DFT results

Q: What does HSE06 (relaxed in HSE06) give for a single Cl-for-O substitution in a low-density model of amorphous InGaZnO4 at 4.75 g/cm³ (mean over sites) (remark: a learned potential made the glass; not checked against measurements; some of its traps are shallow in r2SCAN, and may ionise in a larger cell)?
A: The transition level ε(+1/-1) measured down from the CBM is -0.01 eV.